Simulation summary

Te-doped polar orthorhombic Hf0.5Zr0.5O2 (Pca2₁) with Te on 6.25% of cation sites, zero external stress, random alloy modelled by one Hf15Zr15Te2O64 SQS by r²SCAN+rVV10 => average effective coordination number of Te 4.5, average length of bonds to Te 2.059 angstrom, average effective coordination number of Hf 6.8, average length of bonds to Hf 2.135 angstrom, average effective coordination number of Zr 6.8, average length of bonds to Zr 2.148 angstrom
antipolar orthorhombic (Pbca) ZrO2 doped with 12.5 cat.% Te, zero external stress, random alloy modelled by one Zr28Te4O64 SQS by r²SCAN+rVV10 => average effective coordination number of Te 4.6, average length of bonds to Te 2.074 angstrom, average effective coordination number of Zr 6.8, average length of bonds to Zr 2.154 angstrom, average effective coordination number of O 3.3, average length of bonds to O 2.146 angstrom